Simulation summary

Calculations on tetragonal InBSb2 (space group P-4m2) with PBEsol yield an elastic constant C33 of 97.49 GPa, an elastic constant C44 of 29.80 GPa, a Poisson's ratio (Hill average) of 0.328, a Vickers hardness (empirical estimate) of 3.686 GPa, a longitudinal speed of sound in a polycrystal of 3.966 km/s and a transverse speed of sound in a polycrystal of 2.007 km/s.
Calculations on rhombohedral RbK2LaBr6 (space group R3) ((0001) plane strained biaxially by +0.5%) with r²SCAN yield a strain normal to the (0001) plane of -0.700 %.
With PBEsol, we obtain for tetragonal SrHfPtAs2 (space group I-4m2) an elastic constant C44 of 6.97 GPa, a Poisson's ratio (Hill average) of 0.396, a longitudinal speed of sound in a polycrystal of 3.196 km/s, a transverse speed of sound in a polycrystal of 1.329 km/s and an elastic Debye temperature of 159.8 K.
With r²SCAN, we obtain for CuNiH3 (space group Pm-3m) (on the lattice of LiNiH3) a density of states within about 0.2 eV of the Fermi level of 0.149 states/eV per atom and a largest spin moment on one atom of 0.000 μB.